Calculated properties

[r2SCAN on HSE06 geometries] 2H-AlN, complex formed by a scandium dopant on an aluminum site and a missing aluminum atom, q = -2, S = 1/2, approximately C1 symmetry: integrated spin density summed over all Al sites = 0.00 electrons, integrated spin density summed over all N sites = 0.99 electrons, integrated spin density summed over all Sc sites = 0.00 electrons
[DFT-HSE06] α-Al2O3 (R-3c), interstitial Ru, charge 0, spin 1, about S6 symmetry (remark: the ground state is unsure): integrated spin density summed over all Al sites = -0.02 electrons, integrated spin density summed over all O sites = 0.41 electrons, integrated spin density summed over all Ru sites = 1.60 electrons
[DD-PBE0 on HSE06 geometries] ordered Hf0.5Zr0.5O2 (Pc, No. 7), complex formed by an aluminum dopant on a hafnium site and a titanium dopant on a hafnium site, ferroelectric orthorhombic phase with alternating (001) planes of Hf and Zr, q = -2, S = 1/2, near-C1 symmetry: integrated spin density summed over all Al sites = 0.00 electrons, integrated spin density summed over all Hf sites = 0.01 electrons, integrated spin density summed over all O sites = 0.08 electrons, integrated spin density summed over all Ti sites = 0.89 electrons, integrated spin density summed over all Zr sites = 0.02 electrons
[PBEsol on HSE06 geometries] rutile SnO2, complex formed by an aluminum dopant on a tin site and an aluminum dopant on a tin site, spin-1 center in the 0 charge state, symmetry close to C1 (remark: not a gapped ground state in this method): integrated spin density summed over all Al sites = -0.02 electrons, integrated spin density summed over all O sites = 2.05 electrons, integrated spin density summed over all Sn sites = -0.04 electrons
[DD-PBE0 on HSE06 geometries] MgO (Fm-3m, No. 225), complex formed by an aluminum dopant on a magnesium site and a nitrogen dopant on an oxygen site, q = +1, S = 1/2, approximately C_2v symmetry: integrated spin density summed over all Al sites = -0.01 electrons, integrated spin density summed over all Mg sites = 0.06 electrons, integrated spin density summed over all N sites = 0.80 electrons, integrated spin density summed over all O sites = 0.14 electrons
[DFT-HSE06] cubic Y2O3 (Ia-3), Al on Y's site, charge -1, spin 1/2, on the Y site with 6 O at a mean 2.28 Å, about C1 symmetry: integrated spin density summed over all Al sites = 0.00 electrons, integrated spin density summed over all O sites = 0.38 electrons, integrated spin density summed over all Y sites = 0.62 electrons